thermal ALD of Ir on Ir(100) from Ir(C2H4)2(acac), then O2, then H2 (doses: 10 Pa for 2 s then 100 Pa for 10 s then 100 Pa for 10 s, with 5 s purges, acac: acetylacetonate) was studied in a mean-field microkinetic model on optB88-vdW//rev-vdW-DF2 (worse than guessing on published processes) (remark: this model missed its lab check; the precursor already loosens a ligand as it lands; the model has no sink for the precursor's carbon, so any that stays limits growth), where its lower limit of the ALD temperature window (scanned from 50 to 400 °C) equals 75 °C.

Within a mean-field microkinetic model on rev-vdW-DF2 (worse than guessing on published processes), plasma-free ALD of Cu onto Cu(111) from [Cu{MeC(NMe)2}]2 and SiH(CH3)3, dosed in that order (doses: 10 Pa for 2 s then 100 Pa for 10 s, with 5 s purges, Me-amd: N,N'-dimethylacetamidinate) (remark: this model missed its lab check; the precursor already loosens a ligand as it lands; the model has no sink for the precursor's carbon, so any that stays limits growth; rests on which adsorbates are assumed to crowd each other; near this end, growth that counts as self-limited may still rise with the dose) is found to have a lower limit of the ALD temperature window (scanned from 50 to 400 °C) of 125 °C.

thermal atomic layer deposition of Ti5Si3 from TiI4 followed by SiH4 on the mixed Si/Ti-terminated Ti5Si3(0001) surface (doses: 10 Pa for 2 s then 100 Pa for 10 s, with 5 s purges) was studied in a mean-field microkinetic model on optB88-vdW//rev-vdW-DF2 (worse than guessing on published processes) (remark: this model missed its lab check; near this end, the outcome rests on a by-product's vapour pressure, which is very unsure; near this end, growth may be false, as it's under a layer whose volatility is assumed), where its lower limit of the ALD temperature window (scanned from 50 to 400 °C) equals 200 °C.

Within a mean-field microkinetic model on RPBE//rev-vdW-DF2 (worse than guessing on published processes), thermal ALD of NiSi on Ni/Si-terminated NiSi(010) (axes b < a < c) from Ni(CH2CHCH2)Cp, then Si3H8 (doses: 10 Pa for 2 s then 100 Pa for 10 s, with 5 s purges) (remark: this model missed its lab check; growth from the precursor alone may be false; the precursor already loosens a ligand as it lands; the model has no sink for the precursor's carbon, so any that stays limits growth; saturation is unsure, as dense layers rebuild the surface; near this end, the deposit may be partly another silicide or the metal) is found to have a lower limit of the ALD temperature window (scanned from 50 to 400 °C) of 50 °C.

three-step thermal ALD of Rh on the Rh(100) surface with sequential [RhCl(CO)2]2, O3 and H2 exposures (doses: 10 Pa for 2 s then 100 Pa for 10 s then 100 Pa for 10 s, with 5 s purges) was studied in a mean-field microkinetic model on optB88-vdW//rev-vdW-DF2 (worse than guessing on published processes) (remark: this model missed its lab check; the model has no sink for the precursor's carbon, so any that stays limits growth; saturation is unsure, as dense layers rebuild the surface), where its lower limit of the ALD temperature window (scanned from 50 to 400 °C) equals 50 °C.

Within a mean-field microkinetic model on optB88-vdW//rev-vdW-DF2 (worse than guessing on published processes), thermal ALD of MoSi2 on Si-terminated hexagonal MoSi2(10-11) from MoCl4, then SiH3Cl (doses: 10 Pa for 2 s then 100 Pa for 10 s, with 5 s purges) (remark: this model missed its lab check; some by-products' volatility is assumed; saturation is unsure, as dense layers rebuild the surface; a dose's limit may be the assumed depth at some temperatures) is found to have a lower limit of the ALD temperature window (scanned from 50 to 400 °C) of 225 °C and a maximum deposition temperature within the ALD window, scanned from 50 to 400 °C of 400 °C.

tungsten thermal ALD on W(110), precursor WCl5, second reactant HI, third reactant H2 (doses: 10 Pa for 2 s then 100 Pa for 10 s then 100 Pa for 10 s, with 5 s purges) was studied in a mean-field microkinetic model on optB88-vdW//rev-vdW-DF2 (worse than guessing on published processes) (remark: this model missed its lab check; depends on steps whose barriers are unknown; the window has gaps), where its lower limit of the ALD temperature window (scanned from 50 to 400 °C) equals 100 °C and its maximum deposition temperature within the ALD window, scanned from 50 to 400 °C equals 400 °C.